formula, system, theory, remark, shortest bond from adsorbate C to surface W [Å]
"CoCp(CO)2 adsorbed on W(110), with half a layer of O in threefold hollows (2×1)", "undissociated, 0.88 molecules/nm²", rev-vdW-DF2, "at best metastable, as a reacted form is lower in r2SCAN+rVV10", 2.21